Simulation summary

compound  symmetry  case  method  result
CoTe₅  P2/m  -  PBEsol+DMFT  highest long-lived on-site d-electron moment in the paramagnetic (PM) phase 0.345 Bohr magnetons; instantaneous d-shell moment (maximum over sites) 1.353 Bohr magnetons; effective mass enhancement 1.271
FePtPdCu  F222  -  PBEsol+DMFT  highest long-lived on-site d-electron moment in the paramagnetic (PM) phase 2.880 Bohr magnetons; instantaneous d-shell moment (maximum over sites) 3.010 Bohr magnetons
3R-molybdenum diselenide  -  -2% axial strain in the [112̄0] direction  PBEsol+DMFT  highest long-lived on-site d-electron moment in the paramagnetic (PM) phase 0.066 Bohr magnetons; instantaneous d-shell moment (maximum over sites) 1.746 Bohr magnetons
ZnRh2In  Fm-3m  -  PBEsol+DMFT  highest long-lived on-site d-electron moment in the paramagnetic (PM) phase 0.046 Bohr magnetons; instantaneous d-shell moment (maximum over sites) 1.113 Bohr magnetons; effective mass enhancement 1.145
NiCu  Amm2  lattice parameters set to RhCu values  PBEsol+DMFT  highest long-lived on-site d-electron moment in the paramagnetic (PM) phase 0.420 Bohr magnetons; instantaneous d-shell moment (maximum over sites) 1.025 Bohr magnetons; effective mass enhancement 2.764
Zr₂Fe₂Ga  C2/m  -  PBEsol+DMFT  highest long-lived on-site d-electron moment in the paramagnetic (PM) phase 0.391 Bohr magnetons; instantaneous d-shell moment (maximum over sites) 1.819 Bohr magnetons; effective mass enhancement 1.341
Mn₅Si  Cmmm  external pressure of 8 GPa  PBEsol+DMFT  highest long-lived on-site d-electron moment in the paramagnetic (PM) phase 2.202 Bohr magnetons; instantaneous d-shell moment (maximum over sites) 2.711 Bohr magnetons
Rb₂MnI₄  I4/mmm  biaxially strained by -0.75% in the (001) plane  PBEsol+DMFT  highest long-lived on-site d-electron moment in the paramagnetic (PM) phase 4.857 Bohr magnetons; instantaneous d-shell moment (maximum over sites) 4.871 Bohr magnetons
Ba₂NiAuAs₂  P6̄m2  -  PBEsol+DMFT  highest long-lived on-site d-electron moment in the paramagnetic (PM) phase 0.478 Bohr magnetons; instantaneous d-shell moment (maximum over sites) 1.004 Bohr magnetons; effective mass enhancement 2.408
Pb₄ZnCuO₆  C2/m  -  PBEsol+DMFT  highest long-lived on-site d-electron moment in the paramagnetic (PM) phase 0.765 Bohr magnetons; instantaneous d-shell moment (maximum over sites) 0.919 Bohr magnetons
Pt₂Cu₅Ni  I4/mmm  -  PBEsol+DMFT  highest long-lived on-site d-electron moment in the paramagnetic (PM) phase 0.435 Bohr magnetons; instantaneous d-shell moment (maximum over sites) 1.025 Bohr magnetons; effective mass enhancement 1.524
Ti3RhMnCo  I4/mmm  -  PBEsol+DMFT  highest long-lived on-site d-electron moment in the paramagnetic (PM) phase 0.432 Bohr magnetons; instantaneous d-shell moment (maximum over sites) 1.819 Bohr magnetons; effective mass enhancement 1.429
WMoSiN  Pmm2  -  PBEsol+DMFT  highest long-lived on-site d-electron moment in the paramagnetic (PM) phase 0.157 Bohr magnetons; instantaneous d-shell moment (maximum over sites) 1.740 Bohr magnetons; effective mass enhancement 1.112
TaRu₂Co  P4/mmm  -  PBEsol+DMFT  highest long-lived on-site d-electron moment in the paramagnetic (PM) phase 0.311 Bohr magnetons; instantaneous d-shell moment (maximum over sites) 1.525 Bohr magnetons; effective mass enhancement 1.343
ZrCo₂Sn  I4/mmm  -  PBEsol+DMFT  highest long-lived on-site d-electron moment in the paramagnetic (PM) phase 0.621 Bohr magnetons; instantaneous d-shell moment (maximum over sites) 1.471 Bohr magnetons; effective mass enhancement 2.240
SrPbFeBiO₆  F4̄3m  lattice parameters set to SrPbFeNbO₆ values  PBEsol+DMFT  highest long-lived on-site d-electron moment in the paramagnetic (PM) phase 4.496 Bohr magnetons; instantaneous d-shell moment (maximum over sites) 4.551 Bohr magnetons
IrRu₃  Cmmm  -  PBEsol+DMFT  highest long-lived on-site d-electron moment in the paramagnetic (PM) phase 0.121 Bohr magnetons; instantaneous d-shell moment (maximum over sites) 1.589 Bohr magnetons; effective mass enhancement 1.173
Ta₂CrTiMn₂  C2/m  lattice parameters set to Ta₂CrMn₂Co values  PBEsol+DMFT  highest long-lived on-site d-electron moment in the paramagnetic (PM) phase 0.438 Bohr magnetons; instantaneous d-shell moment (maximum over sites) 1.992 Bohr magnetons; effective mass enhancement 1.333
Co₈SnGe  C2/m  -  PBEsol+DMFT  highest long-lived on-site d-electron moment in the paramagnetic (PM) phase 0.664 Bohr magnetons; instantaneous d-shell moment (maximum over sites) 1.567 Bohr magnetons; effective mass enhancement 2.123
WNi₂  Immm  -  PBEsol+DMFT  highest long-lived on-site d-electron moment in the paramagnetic (PM) phase 0.029 Bohr magnetons; instantaneous d-shell moment (maximum over sites) 1.046 Bohr magnetons; effective mass enhancement 1.203
NiSn2  R-3m  on the lattice of AuSn2  PBEsol+DMFT  highest long-lived on-site d-electron moment in the paramagnetic (PM) phase 0.080 Bohr magnetons; instantaneous d-shell moment (maximum over sites) 0.987 Bohr magnetons; effective mass enhancement 1.274
InNiSe₂  P6̄m2  -  PBEsol+DMFT  highest long-lived on-site d-electron moment in the paramagnetic (PM) phase 0.149 Bohr magnetons; instantaneous d-shell moment (maximum over sites) 1.056 Bohr magnetons; effective mass enhancement 1.205
LaNi₂P₂  I4/mmm  external pressure of 5 GPa  PBEsol+DMFT  highest long-lived on-site d-electron moment in the paramagnetic (PM) phase 0.033 Bohr magnetons; instantaneous d-shell moment (maximum over sites) 0.977 Bohr magnetons; effective mass enhancement 1.167
FeO2  P42nm  -  PBEsol+DMFT  highest long-lived on-site d-electron moment in the paramagnetic (PM) phase 1.960 Bohr magnetons; instantaneous d-shell moment (maximum over sites) 2.392 Bohr magnetons; effective mass enhancement 4.682
Rh₃Mg₂In  P3̄m1  -  PBEsol+DMFT  highest long-lived on-site d-electron moment in the paramagnetic (PM) phase 0.057 Bohr magnetons; instantaneous d-shell moment (maximum over sites) 1.064 Bohr magnetons; effective mass enhancement 1.134
NiPt₂Se₆  R3̄  -  PBEsol+DMFT  highest long-lived on-site d-electron moment in the paramagnetic (PM) phase 0.187 Bohr magnetons; instantaneous d-shell moment (maximum over sites) 1.099 Bohr magnetons; effective mass enhancement 1.147
CuPtF₆  R3̄  +2% strain along the [0001] axis, no transverse cell relaxation  PBEsol+DMFT  highest long-lived on-site d-electron moment in the paramagnetic (PM) phase 0.951 Bohr magnetons; instantaneous d-shell moment (maximum over sites) 0.986 Bohr magnetons
L12 Fe₃Ga  Pm3̄m  sheared by +4.5% between the [001] and [110] axes  PBEsol+DMFT  highest long-lived on-site d-electron moment in the paramagnetic (PM) phase 1.775 Bohr magnetons; instantaneous d-shell moment (maximum over sites) 2.321 Bohr magnetons
Fe₃Pb  P6₃/mmc  -  PBEsol+DMFT  highest long-lived on-site d-electron moment in the paramagnetic (PM) phase 2.108 Bohr magnetons; instantaneous d-shell moment (maximum over sites) 2.502 Bohr magnetons
Ta₂NbWGe₂Si₆  I4mm  -  PBEsol+DMFT  highest long-lived on-site d-electron moment in the paramagnetic (PM) phase 0.099 Bohr magnetons; instantaneous d-shell moment (maximum over sites) 1.714 Bohr magnetons; effective mass enhancement 1.020
Ni₂C  Pnnm  -  PBEsol+DMFT  highest long-lived on-site d-electron moment in the paramagnetic (PM) phase 0.034 Bohr magnetons; instantaneous d-shell moment (maximum over sites) 1.081 Bohr magnetons; effective mass enhancement 1.199
L11 PtPd  -  -  PBEsol+DMFT  highest long-lived on-site d-electron moment in the paramagnetic (PM) phase 0.095 Bohr magnetons; instantaneous d-shell moment (maximum over sites) 0.742 Bohr magnetons; effective mass enhancement 1.083